W6Co16Si7 in Fm-3m by r2SCAN meta-GGA → magnetic energy difference ΔE = E_other − EFM (lowest-energy other order) -14 meV per magnetic atom
Mn2C in I41/amd by r2SCAN meta-GGA → ρ_calc 5.83 g/cm³, cohesive energy (E_coh) 4.69 eV per atom, N(EF) 0.161 per eV per atom
Li2CdPb in R3m by r2SCAN meta-GGA → enthalpy of formation -0.3 eV per atom
K3FeO4 in Pnma by r²SCAN+U → calculated E_gap 0.4 eV
Ba2LaCu3O7 in Pmmm by r2SCAN meta-GGA → mean atomic volume 14 A^3/atom
Cd4SbI5 in Cm by r2SCAN meta-GGA → enthalpy of formation -0.6 eV per atom
Cu7Al7Cr6Se20 in C2 by HSE06+D3 → magnetic moment 0.6 μB/atom
Al2HfS4 in P-3m1 by r²SCAN+rVV10 → mean atomic volume 22 A^3/atom
Lu2CI2 in R-3m by r²SCAN+rVV10 → enthalpy of formation -1.2 eV per atom
NaLaVO4 in P4/nmm by r²SCAN+rVV10 → ρ_calc 5.19 g/cm³, energy relative to competing phases 28 meV atom⁻¹, cohesive energy (E_coh) 6.10 eV per atom
CsKSe in Pnma by DFT (PBE) → mean atomic volume 40 A^3/atom
P3O5F3 in P1 by r²SCAN+D4 → calculated Eg^dir 5.89 eV
InBF4 in I-42m by HSE06, on the structure from r²SCAN, of the electrons alone → index of refraction calculated with HSE06 1.497, HSE06 birefringence 0.019
Sr2ZrTiO6 in I4/m, compare: mixture by RPBE → Eg (RPBE) 2.58 eV
Cs2TiCl4F2 in C2/m by HSE06 hybrid DFT → calculated E_gap 3.5 eV
MnTcSb2O6 in R3 by HSE06 hybrid DFT → calculated E_gap 2.2 eV